Simulation summary

| Compound | Symmetry | Case | Functional | Remark | Result |
|---|---|---|---|---|---|
| ferroelectric Pca2_1 Hf0.5Zr0.5O2(001) film sandwiched between W(110) electrodes under short-circuit conditions | - | 8 cation planes thick, ordered alloy, bcc W strained to fit the film, abrupt single-domain model, polarization counted from cubic fluorite, with 1/2 O removed for each outermost cation at its top interface, polarized away from the top interface | PBEsol with a finer k-mesh on r²SCAN+rVV10 geometries | not checked against measurements; includes any change in the interface's reconstruction | energy relative to the stoichiometric interface (O2 reference at 0 K, uncorrected) 4.22 eV per O removed |
| clean Ru(0001) | - | O atom (bonded to C, and to Ru of the surface) of intact adsorbed CF3COOH, at a coverage of 0.99/nm² | r²SCAN+rVV10 | - | internuclear distance of the oxygen-carbon bond 1.35 Å; d(O–Ru_surf) 2.06 Å; Δz above the uppermost heavy atom of the adsorbate-free surface 1.9 Å |
| InGaZnO4 in the amorphous state | - | Ga atom (neighbours O at 1.81, 1.85 and 1.88 Å; H at 1.60 Å; nearest metal Ga at 2.90 Å; 1.6 Å from the defect) at an O vacancy holding one H (charge +1; as H on metal; the missing O was bonded to 1 In, 2 Ga and 1 Zn; nearest metals Ga at 1.8 Å, Zn at 2.1 Å, In at 2.3 Å, Ga at 2.3 Å and Ga at 3.4 Å) | r²SCAN ΔSCF | not checked against measurements; a learned potential made the glass; without the cell's charged background, about 0.2 eV higher per unit of positive charge | Ga 2p binding energy relative to the average for gallium in the defect-free film -0.16 eV |
| unsupported (11-20) slab of corundum-type α-Al2O3 (space group R-3c) containing 6 cation layers | - | indexed with a = 4.8 Å, b = 4.8 Å, c = 13.0 Å, 2 × (O → NH) per 36 Å² on each surface | r²SCAN+rVV10 | not checked against measurements; sensitive to the arrangement of H; the k-mesh can miss a band edge | ionisation energy (mean of both faces) 5.60 eV; mean electron affinity of the two faces 1.58 eV; computed band gap (counting any surface states) 4.02 eV |
| antipolar orthorhombic (Pbca) Hf0.5Zr0.5O2 with N on 3.12% of the anion sites and compensating vacancies on 1.56% of the O sites | - | stress-free, one quasi-random Hf16Zr16O61N2 cell | DFT-r2SCAN | not checked against measurements | energy difference from the polar Pca2_1 phase, E − E(Pca2_1) -9.9 meV per formula unit |
| Pca21-phase Hf0.5Zr0.5O2 doped with 3.12% Al and 3.12% Ga (cation-site basis) and containing 1.56% compensating O vacancies (O-site basis) | - | stress-free, Hf15Zr15AlGaO63 SQS supercell, one configuration | r²SCAN+rVV10 | - | mean static relative permittivity at constant strain 24.8; εaa(0) at fixed strain, a being the long axis 20.4; static relative permittivity εr along the b axis at constant strain 25.4; polar-axis (c) static dielectric constant, strain-clamped 28.7 |
| methylated amorphous SiO2 (a model of SiOCH), with 2.8 Si-CH3 and 1.4 OH per nm² | - | MoO2Cl2 adsorbed on a full inhibitor layer of bis(dimethylamino)dimethylsilane (bound by SiMe2(NMe2)2 + H* → SiC4H12N* + C2H7N; 0.7 per nm²), 1.45 nm² cell, gas at 10 Pa | transition-state theory on HSE06-D3(BJ)//r²SCAN+rVV10 | not checked against measurements; one patch of a glass that a learned potential made; the slab may have a lower form; with estimated vibrations | lg θeq for molecular adsorption at 400 °C, with no reactions considered -8.3 |
| the reaction AlClI2* → AlClI* + I* on Al-terminated Al3Ta(110) | - | - | RPBE//rev-vdW-DF2 | this method puts whole depositions too far uphill | reaction energy at infinite separation of the adsorbed species 0.20 eV |
| amorphous SiOCN with 11% H (modelled as Si40O40N18C10H14) | - | one NO molecule, at one cell's bottleneck, in a ring of 10 Si, 2 C, 2 N and 6 O atoms, centred 2.16 Å from the nearest atom of the undisturbed glass, closest contact N to O 2.30 Å, at the transition state | r²SCAN+rVV10 | the glass is a bond-switching model; the search can miss sites where the gas takes an electron or reacts | net Bader charge on the molecule -0.06 e; fraction of the free-molecule spin retained on the molecule 0.95; internuclear distance of the molecule's bond 1.166 Å; maximum displacement d_max of any glass atom 0.19 Å; glass-network distortion energy ΔE_dist 0.17 eV |
| polar dissociation of an isolated Rh(CO)2(NO) molecule to Rh(CO)2⁻ and NO⁺ by electron impact | - | - | PBE0-D3(BJ)//ωB97X-D3(BJ) | not checked against measurements | thermodynamic threshold (T = 0 K) 9.43 eV |
| gas-phase reaction AlCp3 → AlCp2 + Cp | - | - | a collision-limit estimate on ωB97M-V//PBE0-D3(BJ) | not checked against measurements | upper bound on log10(k∞/s⁻¹) at 200 °C -10.4; upper bound on log10(k∞/s⁻¹) at 300 °C -5.2; upper bound on log10(k∞/s⁻¹) at 400 °C -1.5 |
| insertion reaction HfF4 + SiH2 → Hf(SiH2F)F3 in the gas phase | - | - | ωB97X-D3(BJ) | - | distance in the product between the formerly bonded Hf and F atoms 3.58 Å; Mayer bond order of the broken Hf-F bond in the product 0.02; length of the new hafnium–silicon bond in the reaction product 2.73 Å; MBO(Hf–Si) for the new bond in the product 0.93; length of the new silicon–fluorine bond in the reaction product 1.62 Å; MBO(Si–F) for the new bond in the product 1.04 |
| elementary step CHCHCHCHC* + * → CCHCHCHC* + H* on Rh(111) | - | - | RPBE//rev-vdW-DF2 | - | activation barrier relative to the adsorbed reactant 0.37 eV |
| hydrogen loss from adsorbed CH4 (CH4* → CH3* + H*) on the Si/Ti-terminated C54-TiSi2(131) slab with bulk axes a < b < c | - | - | rev-vdW-DF2 | this method missed its lab check | activation barrier relative to the adsorbed reactant 0.97 eV; TS energy vs. gas-phase reactant 0.52 eV |
| amorphous In-Ga-Zn oxide (In:Ga:Zn = 1:2:1) | - | Ga atom (neighbours O at 1.82, 1.83 and 1.87 Å; nearest metal Ga at 2.95 Å; 1.88 Å from the defect) at an O vacancy (charge +1; the missing O was bonded to 3 Ga; nearest metals Ga at 1.7 Å, Ga at 1.9 Å, Ga at 2.6 Å, Ga at 3.4 Å and Zn at 3.4 Å) | DFT-r2SCAN | not checked against measurements; a learned potential made the glass; this method's Ga and In couplings were 30 to 70% too small in two measured radicals; the isotropic part lacks core polarization; this form is never the stable one in HSE06 | isotropic ⁶⁹Ga hyperfine interaction A_iso 986 MHz; ⁶⁹Ga principal HFCC (smallest in magnitude) 934 MHz; ⁶⁹Ga hyperfine tensor eigenvalue of second-largest magnitude 936 MHz; ⁶⁹Ga hyperfine coupling Azz (largest-magnitude principal value) 1089 MHz |
| H-decorated O vacancy near the interface of amorphous Al2O3 on amorphous InGaZnO4 | - | a-InGaZnO4 side of interface 2, d = 0.7 Å | DFT-r2SCAN | one site in one model; one charge is only metastable; the glass itself may hold the carrier; the passivant doesn't stay bonded at the defect; an unsure charge correction; the same calculation in HSE06 missed its lab check | ε(+3/+1) − E_VBM, a-InGaZnO4 1.82 eV |
| HfO2 on GaN(0001) | - | mean line of the regular Ga atoms inside the GaN in a stack | PBEsol on HSE06 geometries | one small model of the interface | σ of the initial-state Ga 2p core-level shifts over atoms 0.06 eV |
| wurtzite Al0.75Sc0.25N alloyed with Ga at 33.3% of the cation sites | - | stress-free, single Al20Ga16Sc12N48 special quasirandom structure, collective polarization reversal through the hexagonal-BN-like intermediate | r²SCAN+rVV10 | - | spontaneous polarisation along c, taken as half the switched charge 120.3 μC cm⁻²; average displacement of the anions with respect to the cations 1.158 Å; path-averaged Z* per anion -3.00 e |
| zinc-blende GeSi | No. 216 | substitutional Zn impurity at the Ge site (Zn_Ge), atoms exchanged with reservoirs of the pure elements | DFT-HSE06 | not checked against measurements | defect formation energy E^f for a mid-gap Fermi level 1.66 eV; favored charge state for the Fermi level at the gap center -1 e; formation energy at the VBM for charge state 0 1.94 eV; formation energy at the VBM for charge state -1 2.21 eV; formation energy at the VBM for charge state -2 2.77 eV |
| gas-phase dissociation Si2 → Si + Si | - | parent molecule: disilicon | B2GP-PLYP-D3(BJ)//ωB97X-D3(BJ) | not checked against measurements | D_0 3.20 eV |
| the gas-phase reaction SnH3(OtBu) → SnH2(OtBu) + H | - | - | a collision-limit estimate on CCSD(T)//PBE0-D3(BJ) | not checked against measurements | upper bound on log10(k∞/s⁻¹) at 200 °C -17.7; upper bound on log10(k∞/s⁻¹) at 300 °C -11.7; upper bound on log10(k∞/s⁻¹) at 400 °C -7.4 |
| single Ru adatom on the W(110) surface alloy with 25 at.% Cu in the outermost layer | - | - | transition-state theory on PBEsol with r²SCAN+rVV10's prefactor | not checked against measurements; the added element's arrangement is assumed | single-path hopping rate in the most favourable direction at 25 °C 6.1e-09 s⁻¹; single-path hopping rate in the most favourable direction at 100 °C 8.4e-05 s⁻¹; single-path hopping rate in the most favourable direction at 250 °C 4.4 s⁻¹; single-path hopping rate in the most favourable direction at 400 °C 1800 s⁻¹ |
| BH2N(C(CH3)(NCH(CH3)2))(CH(CH3)2)* → iPr-amd* + BH2* on Co(0001) | - | iPr-amd: N,N'-diisopropylacetamidinate | rev-vdW-DF2 | this method missed its lab check | activation barrier relative to the adsorbed reactant 1.00 eV; TS energy vs. gas-phase reactant -1.28 eV |
| hydrogenated amorphous silicon carbide (a-SiC:H, 42 at.% H, Si40C44H60 cell) | - | reaction Si-C + H2O → Si-OH + H-C of one molecule with one Si-C bond, at a representative 1.9 Å Si–C bond, with the attacked Si coordinated by 4 C, and the leaving C by 2 H and 2 Si at 106°, 108° and 109° to that bond | r²SCAN+rVV10 | this method missed its lab check on reaction energies; the glass is a bond-switching model | energy of reaction from the separated gas molecule and glass, negative when energetically favored 0.80 eV |
| gaseous WOS⁺ | - | doublet, cation of: oxosulfidotungsten | ωB97X-D3(BJ) | - | vibrational wavenumber in the harmonic approximation (mode 1 out of 3, lowest first) 314 cm-1; vibrational wavenumber in the harmonic approximation (mode 2 out of 3, lowest first) 607 cm-1; vibrational wavenumber in the harmonic approximation (mode 3 out of 3, lowest first) 1114 cm-1 |
| a-In–Ga–Zn–O with cation ratio In:Ga:Zn = 3:1:1 | - | In atom (bonded to 5 O; to 6 O without the defect; 2.56 Å from the defect) at an O vacancy (charge 0; the missing O was bonded to 4 In; nearest metals In at 1.9 Å, In at 2.0 Å, In at 2.6 Å, In at 2.6 Å and In at 3.6 Å) | LAK on r²SCAN geometries | such values missed their lab check, which had only other elements; a learned potential made the glass | C_Q(¹¹⁵In) 224 MHz |
| the gas-phase reaction HN(CH3)2 → CH3NH + CH3 | - | - | a collision-limit estimate on CCSD(T)//PBE0-D3(BJ) with Lindemann falloff | not checked against measurements | upper-limit log10 k (k in s⁻¹) at 300 °C with 100 Pa of N2 as bath gas -12.1 |
| two-atom system of uncharged K and Rh in free space | - | lowest-lying state found, measured from the free-atom dissociation limit | scalar-relativistic r²SCAN | not checked against measurements | pair potential V(r) at r = 0.25 Å 9006.3 eV; pair potential V(r) at r = 0.3 Å 5998.0 eV; pair potential V(r) at r = 0.35 Å 4104.5 eV; pair potential V(r) at r = 0.4 Å 2853.2 eV; pair potential V(r) at r = 0.45 Å 2051.0 eV; pair potential V(r) at r = 0.5 Å 1513.5 eV |
| aqueous cleavage of the Si-Ge bond of Si(OSiH3)2(GeH3)-GeH3 (a cluster model of SiGe under its native oxide) by water | - | 3 additional explicit water molecules, pure water, direct pathway without an adduct | ωB97M-V/SMD//B3LYP-D4 | this method missed its lab check; ωB97M-V's barriers for Ge and SiGe are far above those from measured etch rates | gas-phase electronic contribution to ΔG‡ at 25 °C 138.3 kJ mol⁻¹; implicit-solvent correction to the activation free energy at 25 °C -107.7 kJ mol⁻¹; zero-point component ΔE_ZPE of the Gibbs activation energy at 25 °C -5.9 kJ mol⁻¹; ΔH_therm contribution to ΔG‡(25 °C) -0.2 kJ mol⁻¹; ΔG‡ − ΔH‡ at 25 °C (entropic term, −TΔS‡) 47.4 kJ mol⁻¹ |
| wurtzite BeO | P63mc | F on O's site next to interstitial H, in its lowest form at each charge | DD-r²SCAN | the pair may not be bound; not checked against measurements | lowest principal elastic dipole moment at charge +2 and EF = Ev (positive sign: defect expands the lattice) 4.7 eV; middle principal elastic dipole moment at charge +2, Fermi level at VBM (sign convention: positive expands the crystal) 6.8 eV; highest principal component of the elastic dipole tensor, P_max (charge state +2, Fermi level at the valence band maximum, positive for expansion of the host) 20.7 eV |
| Mg solute at the Σ17 (530)[001] symmetrical tilt GB in bcc Mo | - | one segregated atom for every 0.87 nm² of boundary | RPBE | the same calculation in r2SCAN missed its lab check | lowest segregation energy, referenced to a substitutional site in bulk Mo (negative values favour segregation) -0.32 eV |
| Ge_Ga near the a-HfO2/a-InGa3Zn2O8 interface | - | a-InGa3Zn2O8 side of interface 1, d = 3.3 Å | DFT-r2SCAN | one site in one model; shallow levels aren't counted; includes a wider rearrangement of the stack | stable charge q between the valence and conduction band edges of a-InGa3Zn2O8 1 e |